{"compound": "amorphous Si3N4, surface groups: 4.3 NH2/nm² + 4.3 NH/nm²", "system": "tetrakis(dimethylamido)hafnium adsorbed on a full inhibitor layer of benzotriazole (bound by benzotriazole + NH2* → C6H4N3* + NH3; 3.4 per nm²), simulation cell cross-section 1.16 nm²", "method": "transition-state theory on ωB97M-V//r2SCAN+rVV10", "remark": "not checked against measurements; one patch of a glass that a learned potential made; the slab has a lower form; with estimated vibrations", "log10 of the rate constant of molecular desorption in s⁻¹ (150 °C)": 10.3, "log10 of the rate constant of molecular desorption in s⁻¹ (250 °C)": 12.0, "log10 of the rate constant of molecular desorption in s⁻¹ (350 °C)": 13.1}
{"compound": "bare W(110)", "system": "tetrakis(tert-butoxo)hafnium adsorbed on a full inhibitor layer of butanal (bound by butanal → C4H7O* + ½ H2; 4.0 per nm²), 1.48 nm² cell", "method": "transition-state theory on optB88-vdW//r2SCAN+rVV10", "remark": "not checked against measurements; with estimated vibrations", "log10 of the rate constant of molecular desorption in s⁻¹ (150 °C)": 9.7, "log10 of the rate constant of molecular desorption in s⁻¹ (250 °C)": 11.9}